{"compound": "initially bare Pd(111), after adsorbing 7.6 F per nm²", "system": "0.79 nm² cell", "method": "r²SCAN+rVV10", "remark": "a rebuilt layer, which a real surface needn't reach; from a provisional projection; its electronic state is in doubt; r2SCAN+rVV10's magnetism here may be an artefact", "⟨ICOHP⟩ of F–Pd bonds, added F bound to 3 Pd [eV]": -1.35, "ICOBI_avg (F–Pd) for added F with 3 F–Pd bonds": 0.17}